rSCAN predicts that WNiP (P-62m, #189) (uniaxial strain ∥ [0001]: -3.6%, transverse dimensions constant) has a density of states within about 0.2 eV of the Fermi level of 0.641 states/eV per atom.

DFT (r2SCAN) gives ZnHg2SSe2 (P3m1, #156) (at 3 GPa) a density of states within about 0.2 eV of the Fermi level of 0.398 states/eV per atom.

DFT (LDA) gives Nb3Au (Pm-3n) a density of states within about 0.2 eV of the Fermi level of 1.395 states/eV per atom.

DFT (LDA) predicts that Li7Ag2 (P-31m, #162) has a density of states within about 0.2 eV of the Fermi level of 0.376 states/eV per atom, a shear modulus (Hill average) of 11.79 GPa, a Young's modulus (Hill average) of 31.75 GPa, an elastic constant C11 of 60.87 GPa, an elastic constant C12 of 28.46 GPa and an elastic constant C13 of 17.91 GPa.